* an extra He atom in amorphous Ti42Si8N50, mean over cells, at the highest saddle of the easiest endless path: r²SCAN (remark: a learned potential made the glass) d_min(He–host) 1.88 Å, coordination number of He 3.3